Simulation summary

Within RPBE, a (1 0 1)-oriented BrCu2S surface (space group I-42d, no. 122) (remark: relaxed again to a c axis 9% longer than its try's) is found to have an E_ads(O) from RPBE of 1.77 eV, a RPBE-calculated adsorption energy E_ads for CO of -0.48 eV and a RPBE adsorption energy difference ΔE_O − ΔE_CO of 2.26 eV.
The (301) surface of Co5Ni4 (space group I4/mmm) was studied in RPBE, where its E_ads(O) from RPBE equals 0.08 eV, its RPBE-calculated adsorption energy E_ads for CO equals -1.42 eV and its RPBE adsorption energy difference ΔE_O − ΔE_CO equals 1.49 eV.
The (001) surface of MoSi2-type Hf2Cu (space group I4/mmm) was studied in RPBE, where its E_ads(O) from RPBE equals -2.389 eV, its RPBE-calculated adsorption energy E_ads for OOH equals 3.45 eV and its RPBE adsorption energy difference ΔE_O − ΔE_OOH equals -5.84 eV.
a (1 2 2)-oriented B4Mo3Ti3 surface (space group Amm2, no. 38) was studied in RPBE, where its E_ads(O) from RPBE equals -2.176 eV.
a (0 1 0)-oriented AgGa5Rh6 surface (space group Cmmm, no. 65) was studied in RPBE, where its E_ads(O) from RPBE equals 0.909 eV, its RPBE-calculated adsorption energy E_ads for OOH equals 3.63 eV and its RPBE adsorption energy difference ΔE_O − ΔE_OOH equals -2.72 eV.
Within RPBE, the (110) surface of Ga4Bi3As (space group P-43m) (remark: relaxed again to a volume 10% larger than its try's) is found to have an E_ads(O) from RPBE of 0.69 eV, a RPBE-calculated adsorption energy E_ads for CO of -0.13 eV and a RPBE adsorption energy difference ΔE_O − ΔE_CO of 0.82 eV.
Within RPBE, a (0 1 0)-oriented FeGeMn4 surface (space group Cmmm, no. 65) is found to have an E_ads(O) from RPBE of -0.98 eV, an E_ads(C) from RPBE of 1.05 eV and a ΔE_C* − ΔE_O* (RPBE) of 2.03 eV.
a (2 1 0)-oriented IrLuSi surface (space group Pnma, no. 62) (slab: large) was studied in RPBE, where its E_ads(O) from RPBE equals -2.262 eV.
Within RPBE, the (10-110) surface of Ti4MoC5 (space group R-3m) is found to have an E_ads(O) from RPBE of 0.25 eV.
Within RPBE, a (2 0 1)-oriented MgPd2Tb2 surface (space group P4/mbm, no. 127) is found to have an E_ads(O) from RPBE of -2.66 eV, a RPBE-calculated adsorption energy E_ads for CO of -0.94 eV and a RPBE adsorption energy difference ΔE_O − ΔE_CO of -1.72 eV.
Within RPBE, a (0 3 1)-oriented GePdY surface (space group Imm2, no. 44) is found to have an E_ads(O) from RPBE of -1.617 eV.